First-principles data

AlMe2Cl adsorbed on α-cristobalite SiO2(101) with 4.9 Cl per nm², molecularly adsorbed at 0.61 per nm² | CCSD(T)-corrected RPA+rSE//r2SCAN+rVV10 (remark: not checked against measurements; counts from the monomer, though the vapour can be largely dimers; at best metastable, as a reacted form is lower in r2SCAN+rVV10) | adsorption energy E_ads (negative = exothermic) -0.46 eV
amorphous InGaZnO₄ with 6.9 OH groups per square nanometer, reaction O-H* + O-SiMe2(NMe2)* → (O)2SiMe2* + HNMe2 (later ligand exchange; following O-H* + SiMe2(NMe2)2 → O-SiMe2(NMe2)* + HNMe2; the grafted Si is bonded to one O of the surface), 1.16 nm² surface cell | r2SCAN+rVV10 (remark: one patch of a glass that a learned potential made; the saddle covers only part of the step) | d(H–N) at the TS (bond formed) 1.03 Å | d(Si–O) at the TS (bond formed) 2.14 Å | R(O-H) in the transition-state geometry, bond broken 2.44 Å | R(Si-N) in the transition-state geometry, bond broken 2.05 Å | lower bound on ν_imag at the transition state 92 cm^-1